First-principles data

rev-vdW-DF2 predicts that the surface reaction CH3F_ads → CH3_ads + F_ads on NiSi(111), Ni/Si termination (remark: not checked against measurements) has a reaction energy at infinite separation of the adsorbed species of -3.09 eV.
rev-vdW-DF2 gives decomposition of adsorbed CH3C(O)NC to adsorbed CH3CO and adsorbed CN on the Rh(111) surface (remark: not checked against measurements) a reaction energy at infinite separation of the adsorbed species of 0.38 eV.
rev-vdW-DF2//r²SCAN+rVV10 predicts that the reaction Ru(tmm)(CO)3 → Ru(tmm)(CO)2* + CO (Ru(tmm)(CO)3 = tricarbonyl(trimethylenemethane)ruthenium) at a full inhibitor layer of acetic acid (bound by AcOH + OH* → C2H3O2* + H2O; 4.1 per nm²) on OH-terminated amorphous TiO2 (4.1 OH nm⁻²) (surface cell area 1.46 nm²) (remark: not checked against measurements; one patch of a glass that a learned potential made) has a ΔE, separated reactants → adsorbed products of 0.87 eV and a reaction energy from the separated reactants to the separated products of 1.00 eV.
optB88-vdW//rev-vdW-DF2 gives Si3H8* dissociation to SiH3SiHSiH3* + H* on Si-terminated IrSi(011) (cell axes ordered b < a < c) (remark: not checked against measurements; an adsorbate has partly split) a reaction energy at infinite separation of the adsorbed species of -1.81 eV.
HSE06-D3(BJ)//r²SCAN+rVV10 gives the reaction O-H* + Ru(EtCp)2 → O-Ru(EtCp)* + EtCpH (Ru(EtCp)2 = bis(ethylcyclopentadienyl)ruthenium) at a full inhibitor layer of acetic acid (bound by AcOH + OH* → C2H3O2* + H2O; 5.7 per nm²), less one molecule per cell, on wurtzite CoO(0001) with 5.7 bridging OH per nm² (a model of native cobalt oxide) (surface cell area 1.40 nm²) (remark: not checked against measurements) a ΔE, separated reactants → adsorbed products of 1.51 eV and a reaction energy from the separated reactants to the separated products of 2.24 eV.
HSE06-D3(BJ)//r²SCAN+rVV10 predicts that the reaction N-H* + Hf(OtBu)4 → N-Hf(OtBu)3* + tBuOH (Hf(OtBu)4 = tetrakis(tert-butoxo)hafnium) at a full inhibitor layer of acetylacetone (enol) (bound by Hacac + NH2* → C5H7O2* + NH3; 3.4 per nm²), less one molecule per cell, on a-Si3N4 surface bearing 4.3 NH2 groups and 4.3 NH groups per nm² (surface cell area 1.16 nm²) (remark: not checked against measurements; its edge-sharing tetrahedra may be unusually reactive; one patch of a glass that a learned potential made; the slab has a lower form) has a ΔE, separated reactants → adsorbed products of 2.86 eV and a reaction energy from the separated reactants to the separated products of 1.54 eV.
RPBE//rev-vdW-DF2 predicts that the reaction Ta((CH3)3CN)(NH3)* → Ta((CH3)3CN)(NH2)* + H* on N-terminated ε-TaN(10-11) (remark: this method puts whole depositions too far uphill) has a reaction energy at infinite separation of the adsorbed species of -1.70 eV.
RPBE//rev-vdW-DF2 gives CCH2CH2CCCH2CHC* → CCH2CH2C* + CCH2CHC* on Ir(211) precovered with 3.7 O atoms/nm² (supercell area of 1.09 nm²) (remark: not checked against measurements; the layer rearranges into a higher form than its reference, and a lower one may exist) a reaction energy at infinite separation of the adsorbed species of -0.10 eV.
optB88-vdW//rev-vdW-DF2 predicts that the reaction Ti(N(CH3)2)2Cl2* → Ti(N(CH3)2)Cl2* + N(CH3)2* on N/Ti-terminated TiN(100) (remark: this method puts whole depositions too far uphill) has a reaction energy at infinite separation of the adsorbed species of 1.10 eV.
HSE06-D3(BJ)//r²SCAN+rVV10 predicts that the reaction OH* + phenol → OPh* + H2O on OH-terminated amorphous SiO2 (4.1 OH nm⁻²) (surface cell area 1.45 nm²) (remark: not checked against measurements; one patch of a glass that a learned potential made; the slab has a lower form) has a ΔE, separated reactants → adsorbed products of -0.76 eV, a reaction energy from the separated reactants to the separated products of -0.21 eV and a reaction energy for desorption of the gaseous product of 0.55 eV.
rev-vdW-DF2//r²SCAN+rVV10 predicts that the reaction HfCp(NMe2)3 → C11H22HfN3* + H* (by C-H scission; HfCp(NMe2)3 = (cyclopentadienyl)tris(dimethylamido)hafnium) at a full inhibitor layer of CF3COOH (bound by CF3COOH → C2O2F3* + ½ H2; 6.1 per nm²), less one molecule per cell, on Cu(111) (clean surface) (surface cell area 1.48 nm²) (remark: not checked against measurements; a product has no bond to the surface, and might desorb; the inhibitors move aside, over an unknown barrier) has a ΔE, separated reactants → adsorbed products of -1.36 eV.
r²SCAN+rVV10 predicts that the reaction Si-H + HCl → Si-Cl + H2 of one molecule with one Si-H bond in amorphous Si40C44H60 (SiC:H, [H] = 42 at.%) (at one 1.49 Å bond picked for a low transition state and for a low product, with the attacked Si bonded to 1 H and 3 C, and the leaving H to 1 Si) (remark: this method missed its lab check on reaction energies; the glass is a bond-switching model) has an E_products − E_reactants (free molecule and empty glass as reactants, byproduct removed to the gas phase) of -1.11 eV.
rev-vdW-DF2 predicts that the reaction MoCp(CO)2(NO)* → Mo(CO)2(NO)* + (Cp)* on Mo(321) (remark: this method puts whole depositions too far uphill) has a reaction energy at infinite separation of the adsorbed species of -0.75 eV.
r²SCAN+rVV10//rev-vdW-DF2 gives the elementary step CH2CH* + * → C2H2* + H* on Mo3Si(110) with Si termination (remark: not checked against measurements) a reaction energy at infinite separation of the adsorbed species of 0.33 eV.
RPBE//rev-vdW-DF2 predicts that the reaction Zn(C2H5)(hfac)* → Zn(hfac)* + C2H5* on Ru(0001) (hfac: hexafluoroacetylacetonate) (remark: this method puts whole depositions too far uphill) has a reaction energy at infinite separation of the adsorbed species of -0.08 eV.
r²SCAN+rVV10//rev-vdW-DF2 predicts that the reaction CoCp(CO)2* → Co(cyclo[CCHCHCHCH])(CO)2* + H* on Co(0001) (remark: this method puts whole depositions too far uphill; its magnetic state may differ from rev-vdW-DF2's) has a reaction energy at infinite separation of the adsorbed species of -0.01 eV.